- decomposition of surface-bound MoO2Cl2 to surface-bound MoO2Cl and Cl on Mo(110) with 7.1 coadsorbed NH per nm², supercell area of 1.12 nm²: harmonic transition-state theory on optB88-vdW//rev-vdW-DF2 (remark: the same calculation in rev-vdW-DF2 missed its lab check on clean surfaces' barriers; the layer has a lower arrangement that the search missed; the layer rearranges into a higher form than its reference, and a lower one may exist; the search may have missed a lower arrangement of the layer; may be too fast, as any rise to the separated fragments isn't counted) decadic logarithm of the reactive sticking coefficient at 300 °C in the absence of blocking by the layer 0.0